Q: What does RPBE on r²SCAN geometries give for Ir_i migration in Mo2C (dimolybdenum carbide) in Pbcn (cell edges ordered a < c < b) (remark: not checked against measurements; a lower, disordered structure isn't counted)?
A: The diffusion barrier along [001] is 0.75 eV, the barrier to long-range 3D migration is 1.41 eV and the formation energy of the highest transition state for Ir migration, referenced to bulk Ir is 6.25 eV.

Q: What does LAK on r²SCAN geometries give for a Zn atom (neighbours O at 1.93, 1.94, 1.98 and 2.43 Å; nearest metal Zn at 2.92 Å; 3.85 Å from the defect) at an O vacancy (charge +2; the missing O was bonded to 3 In and 1 Zn; nearest metals Zn at 2.1 Å, In at 2.2 Å, In at 2.4 Å, In at 2.6 Å and In at 3.5 Å) in amorphous multicomponent oxide with In, Ga and Zn cations in a mole ratio of 2:1:3 (remark: such values missed their lab check; a learned potential made the glass; includes a lasting rearrangement of the glass)?
A: The ⁶⁷Zn C_Q is 41.0 MHz and the asymmetry parameter of the nuclear quadrupole interaction is 0.16.

Task: estimate the harmonic transition-state theory on rev-vdW-DF2 result for CCCHO(ads) → CHCC(ads) + O(ads) on the Rh(100) surface (remark: this method missed its lab check on barriers).
Answer: log10 of the forward rate constant in s⁻¹ at 200 °C 0.2, log10 of the forward rate constant in s⁻¹ at 300 °C 2.5, log10 of the forward rate constant in s⁻¹ at 400 °C 4.1 and log10 of the reverse rate coefficient in s⁻¹ per surface site at 300 °C, for unit coverages of the reacting species 5.2

Q: What does PBEsol on HSE06 geometries give for Li on Al's site next to S on N's site in wurtzite AlN in P63mc (charge +2, spin 3/2, about C3v symmetry, nucleus: S with 3 Al at 2.27 Å and 1 Li at 2.30 Å, part of the defect, 2.98 Å from the atom with the most spin) (remark: the ground state is unsure)?
A: The ³³S nuclear quadrupole coupling constant is -4.32 MHz and the Voronoi spin population of the atom is 0.224 electrons.

Task: estimate the TASK on r²SCAN+rVV10 geometries result for a shorted capacitor of wurtzite Al0.67Sc0.33N (0001) on Pt(111) and under W-ended WN(0001) (8 cation planes thick, ordered alloy with zigzag chains of the rarer cation, fcc Pt and NiAs-type WN strained to fit the film, abrupt single-domain model, at the top electrode) (remark: the same calculation in r2SCAN+rVV10 missed its lab check; includes any change in the interface's bonding).
Answer: electron barrier change ΔΦn upon polarization switching (away from the electrode minus toward it) -0.82 eV

Task: estimate the r²SCAN+rVV10 on rev-vdW-DF2 geometries result for an ordered monolayer of the amine C12H27N (R-NH2 → RNH2*, R = dodecyl) on pristine (110) surface of rutile TiO2 (coverage 3.49 molecules nm⁻², 2 per surface cell) (remark: not checked against measurements; sensitive to the slab's thickness).
Answer: grafting energy per molecule from the vapour onto the ungrafted surface (favourable when negative) -2.27 eV

Q: What does r²SCAN+rVV10 give for a free-standing (001) film of 6 cation layers cut from polar orthorhombic (Pca21) HfO2 (polar axis c, 1×2 cell, with 2 × (OH⁻ added on the positive face and H⁺ added on the negative face), doped with 1 Ba for Hf and 1 O vacancy per 52 Å² cell, dopants in the middle layers) (remark: not checked against measurements; the doped film is only metastable; includes a lasting rearrangement of the host)?
A: The mean change on doping in the bond vectors of cation layer 1, counted from the polarization's positive face is 0.06 Å, the mean change on doping in the bond vectors of cation layer 2, counted from the polarization's positive face is 0.08 Å, the mean change on doping in the bond vectors of cation layer 3, counted from the polarization's positive face is 0.29 Å, the mean change on doping in the bond vectors of cation layer 4, counted from the polarization's positive face is 0.51 Å, the mean change on doping in the bond vectors of cation layer 5, counted from the polarization's positive face is 0.43 Å and the mean change on doping in the bond vectors of cation layer 6, counted from the polarization's positive face is 0.30 Å.

Task: estimate the ωB97X-D3(BJ) result for the gas-phase reaction HfCp2Cl2 + SiH(OSiH3)3 → HfHCp2Cl + SiCl(OSiH3)3 (second reactant: a molecular model of a hydride; surface modeled: silica).
Answer: change in entropy from reactants to products at 298 K and 1 bar 20.2 J/(mol K)

Task: estimate the r²SCAN+rVV10 result for the reaction Al-O + HCl → Al-Cl + H-O of one molecule with one Al-O bond in non-crystalline LaAlO3 (for a representative 1.76 Å bond between the Al under attack (bound to 4 O) and the leaving-group O (bound to 2 Al and 1 La, at 120° and 134° to the bond)) (remark: this method missed its lab check on reaction energies; a learned potential made the glass; other bonds change too; the search is unsure in glasses with a metal; the molecule falls apart with no barrier; the attacked bond doesn't fully break).
Answer: ΔrG at 25 °C and gas partial pressures of 1 bar each 1.38 eV, ΔrG at 400 °C and gas partial pressures of 1 bar each 2.00 eV and ΔrG at 900 °C and gas partial pressures of 1 bar each 2.81 eV

Task: estimate the r2SCAN meta-GGA result for an O atom (bonded to 3 Ga; 2.55 Å from the defect) at an O vacancy (charge +2; the missing O was bonded to 3 Ga; nearest metals Ga at 2.2 Å, Ga at 2.6 Å, Ga at 2.9 Å, Ga at 3.1 Å and Ga at 3.1 Å) in non-crystalline In-Ga oxide of metal composition In:Ga = 1:5 (remark: not checked against measurements; a learned potential made the glass; without the cell's charged background, about 0.2 eV higher per unit of positive charge; with the core hole its sign may differ).
Answer: ΔEB(O 1s, initial state) with respect to the pristine-film O average 1.23 eV and O 1s binding energy shift in the initial-state approximation, relative to the same atom without the defect 0.52 eV

Q: What does HSE06 hybrid DFT give for the oxygen vacancy neighboring calcium substituting for aluminum in alpha-alumina in R-3c (charge +2, spin 1/2, about C1 symmetry, nucleus: Al with 6 O at 1.84 to 2.02 Å, 2.02 Å from the atom with the most spin) (remark: the isotropic part lacks core polarization)?
A: The isotropic ²⁷Al HFCC is -11.8 MHz and the b(²⁷Al) = (A∥ − A_iso)/2 is 0.96 MHz.

Q: What does HSE06 on r²SCAN geometries give for an O atom (bonded to 3 In and 1 Ga; 3.39 Å from the defect) at an O vacancy holding one H (charge -1; as H on metal; the missing O was bonded to 2 In and 2 Ga; nearest metals Ga at 1.6 Å, In at 2.1 Å, Ga at 2.2 Å, In at 2.8 Å and Zn at 3.4 Å) in amorphous multicomponent oxide with In, Ga and Zn cations in a mole ratio of 3:2:1 (remark: such values missed their lab check; a learned potential made the glass; it may ionize in a larger cell; metals trap two of the electrons, and in HSE06 such forms are almost never as stable as charge +1)?
A: The ¹⁷O QCC (C_Q) is 2.13 MHz.

Q: What does r2SCAN meta-GGA give for an O atom (bonded to 1 In and 2 Ga; 2.91 Å from the defect) at an O vacancy holding two H (charge 0; as two H on metals; the missing O was bonded to 2 In and 2 Ga; nearest metals Ga at 2.2 Å, In at 2.3 Å, In at 2.4 Å, Ga at 2.5 Å and In at 3.4 Å) in amorphous multicomponent oxide with In, Ga and Zn cations in a mole ratio of 2:3:1 (remark: such values missed their lab check; a learned potential made the glass)?
A: The ¹⁷O QCC (C_Q) is 5.55 MHz and the asymmetry parameter of the nuclear quadrupole interaction is 0.39.

Task: estimate the r²SCAN+rVV10 result for the reaction La-O + H2O → La-OH + H-O of one molecule with one La-O bond in non-crystalline La2Hf2O7 (at one 2.5 Å bond picked for a low product, with the attacked La bonded to 7 O, and the leaving O to 2 Hf and 1 La at angles of 105° and 108° to the bond, at the transition state) (remark: a learned potential made the glass; other bonds change too; the attacked bond doesn't fully break).
Answer: magnitude of the imaginary frequency with all other glass atoms fixed 269 cm⁻¹, leaving-group distance d(La–O_lg) at the attacked La 2.97 Å, d(La–O) between the attacked atom and the O from the molecule 2.47 Å, r(O_mol···H_transferred) 1.19 Å and leaving O–transferred H separation 1.21 Å

Q: What does ωB97M-V//r²SCAN+rVV10 give for the etch reaction NiO(s) + 2 HCl(g) + 2 CO(g) → NiCl2(CO)2(g) + H2O(g) of bulk NiO in Fm-3m (remark: only r2SCAN+rVV10 has a lab check's verdict)?
A: The energy of the overall reaction per atom removed is -0.02 eV.

Q: What does BEEF-vdW on rev-vdW-DF2 geometries give for an ordered monolayer of the carboxylic acid C13H26O2 (R-COOH → RCOO* + ½ H2, R = dodecyl) on (0001) face of bare titanium (coverage 5.39 molecules nm⁻², 2 per surface cell) (remark: this kind of calculation missed its lab check; r2SCAN+rVV10's magnetism here may be an artefact; such changes were mostly too negative; a carboxylate has bent over, and binds through its carbon too; without spin, though the layer may be magnetic)?
A: The work function change upon coating is -1.25 eV.

Task: estimate the HSE06 hybrid DFT result for the tetragonal P42/nmc phase of ZrO2 with Mg on 3.12% of the cation sublattice, 1.56% of O sites vacant for charge compensation and a further 1.56% vacant without compensation (unstressed, disorder represented by a single Zr31MgO62 quasirandom cell) (remark: not checked against measurements).
Answer: calculated bandgap (counting any defect levels) 2.05 eV

Task: estimate the ωB97M-V/SMD//B3LYP-D4 result for the first transition state in the aqueous cleavage of the Si-P bond of Si(OH)3-PH2 (a cluster model of phosphorus-doped silicon) by OH⁻ (3 further explicit waters, etchant at 1 mol/L, associative path; at this point: Si-O forms and H transfer).
Answer: Wiberg index of the scissile Si–P bond to the leaving group 0.88, partial charge on the central Si from IAO population analysis 1.61 e, IAO charge q(P) of the leaving atom -0.22 e and Wiberg bond order of the Si–O bond being formed 0.21

Q: What does optB88-vdW//rev-vdW-DF2 give for the reaction (CH3)2NNH2* → N(CH3)2* + NH2* on Ru(0001) precovered with 2.9 tmm per nm² (1.02 nm² cell, tmm: trimethylenemethane) (remark: the same calculation in rev-vdW-DF2 missed its lab check on clean surfaces' barriers)?
A: The forward activation barrier from the adsorbed reactant is 0.52 eV and the change in transition-state energy from the clean surface, with both energies relative to the gas is 1.45 eV.

Task: estimate the r2SCAN meta-GGA result for Rh on Mg's site in MgO in Fm-3m (net spin 1 μB at charge +2 and 0 μB at charge +1) (remark: such energies were too low in their lab check).
Answer: Eem for electron capture at q = +2 (vertical, if radiative) 4.56 eV and vertical photoionization energy for hole emission from charge state +2 1.13 eV

Task: estimate the PW6B95-D3(BJ)//ωB97X-D3(BJ) result for the gas-phase oxidative addition Ir(EtCp) + HBr → IrH(EtCp)Br (remark: the same calculation in ωB97M-V missed its lab check on transition metals' reaction enthalpies; strong spin-orbit coupling is left out).
Answer: ΔH_rxn at 298 K -368.0 kJ mol⁻¹

Q: What does rev-vdW-DF2 give for SiHCl3 on Si-terminated TaSi2(10-12) with 15.7 F atoms per nm² preadsorbed (1.53 nm² surface supercell) (remark: the surface itself rearranges; the layer rearranges into a lower form than its reference; the layer has a lower arrangement that the search missed; the search may have missed a lower arrangement of the layer; may include a further rebuilding of the surface)?
A: The longest Cl-Si bond length in the adsorbate is 2.06 Å and the Si-H bond length of the adsorbed species is 1.48 Å.

Task: estimate the r²SCAN+rVV10 result for P42/nmc-phase Hf0.5Zr0.5O2 whose cation sites are 18.8% Ho and whose O sites are 4.69% vacant, the vacancies compensating the dopant (unstressed, disorder represented by a single Hf13Zr13Ho6O61 quasirandom cell) (remark: the tetragonal cell is distorted, and is tetragonal only on average; nearer to cubic than to tetragonal).
Answer: Ho effective coordination number 7.3, d_mean(Ho), bond length 2.323 Å, Hf effective coordination number 6.8, d_mean(Hf), bond length 2.136 Å, Zr effective coordination number 6.8 and d_mean(Zr), bond length 2.156 Å

Task: estimate the HSE06 ΔSCF on r²SCAN geometries result for germanium substituting for cadmium in CdTe (cadmium telluride) (charge +2, atom: Te with 1 Ge at 2.66 Å and 3 Cd at 2.98 Å, 2.7 Å from the defect) (remark: such values missed their lab check, which had only other elements).
Answer: Te 3d core-level shift (CLS) referenced to the ideal bulk crystal 1.14 eV

Task: estimate the r2SCAN meta-GGA result for an excess argon atom in a-Ta4N5 (averaged over cells) (remark: not checked against measurements; a cell of the glass isn't fully settled; the settled glass's own saddles weren't calculated, which makes the barrier unsure; leaves out a cell with no converged saddle; a learned potential made the glass).
Answer: zero-point correction to the activation energy of permeation (from Ar gas) 0.04 eV

Q: What does harmonic transition-state theory on optB88-vdW//rev-vdW-DF2 give for the reaction Ni(tmeda)(CH3)Cl* + H* → Ni(tmeda)Cl* + CH4* on Al-terminated Ni2Al3(10-11) (tmeda: tetramethylethylenediamine) (remark: the same calculation in rev-vdW-DF2 missed its lab check on barriers; a bond is so stretched that an adsorbate may be little more than its pieces; the barrier may be far too high, as the path may not begin at the reactant's lowest pose; only an estimate, as no saddle converged; further bonds break past the saddle)?
A: The log10(kf/s⁻¹) at 200 °C, per site at unit coverages is -14.6, the log10(kf/s⁻¹) at 300 °C, per site at unit coverages is -9.6 and the log10(kf/s⁻¹) at 400 °C, per site at unit coverages is -6.1.

Task: estimate the rev-vdW-DF2 result for the reaction AlH2I* → AlHI* + H* on Al-terminated D023-ZrAl3(110) (remark: this method missed its lab check).
Answer: forward activation barrier from the adsorbed reactant 0.37 eV and transition-state energy referenced to the vapor-phase reactant -1.95 eV

Q: What does r²SCAN+rVV10 give for a single Ti adatom on Ta(110) under 1.5% of biaxial compression (remark: this method missed its lab check on metal adatoms; functionals disagree on its spin)?
A: The Eb of the adatom relative to the free atom (negative = bound) is -4.667 eV.

Task: estimate the RPBE result for O diffusion along the Σ7 (321)[-111] symmetric tilt grain boundary in fcc Au (remark: the same calculation in r2SCAN missed its lab check).
Answer: E_segr vs the solute in its ground-state site in bulk Au (<0 = bound) -0.32 eV

Q: What does r2SCAN meta-GGA give for a Zn atom (bonded to 4 O; 3.70 Å from the defect) at an O vacancy with one H 2.8 Å away (charge -1; as H on metal; the missing O was bonded to 2 Ga and 1 Zn; the metals nearest to the vacant site are Ga at 1.5 Å, Zn at 1.9 Å, Ga at 2.1 Å, Zn at 3.3 Å and Ga at 3.4 Å) in non-crystalline Ga-Zn oxide of metal composition Ga:Zn = 1:1 (remark: not checked against measurements; a learned potential made the glass; metals trap two of the electrons; without the cell's charged background, about 0.2 eV higher per unit of positive charge; with the core hole its sign may differ)?
A: The ΔEB(Zn 1s, initial state) with respect to the pristine-film Zn average is 0.01 eV and the Zn 1s binding energy shift in the initial-state approximation, relative to the same atom without the defect is -0.12 eV.

Task: estimate the r²SCAN on HSE06 geometries result for As on Si's site next to F on C's site in 4H-SiC in P63mc (4H polytype, charge +1, spin 1/2, on the hexagonal site of Si and the quasi-cubic site of C, about C1 symmetry, nucleus: C with 3 Si at 1.87 to 1.89 Å and 1 As at 2.00 Å, 4.96 Å from the atom with the most spin) (remark: in a test radical the isotropic part was over 25% off the all-electron value).
Answer: carbon-13 contact hyperfine coupling 47.8 MHz and dipolar ¹³C hyperfine coupling constant T (A∥ = a_iso + 2T) 4.94 MHz

Task: estimate the HISS result for nickel substituting for hafnium in hafnon (hafnium silicate) (N↑ − N↓ equivalent to 2 μB at q = -2 and 1 μB at q = -3) (remark: such values missed their lab check).
Answer: relaxation energy in charge state -2, from the equilibrium geometry of charge state -3 1.09 eV, Huang–Rhys factor S for relaxation in charge state -2 from the geometry of charge state -3 25, effective phonon energy at charge -2, -2/-3 configuration coordinate 37 meV, relaxation energy in charge state -3, from the equilibrium geometry of charge state -2 1.24 eV, Huang–Rhys factor S for relaxation in charge state -3 from the geometry of charge state -2 36 and effective phonon energy at charge -3, -2/-3 configuration coordinate 28 meV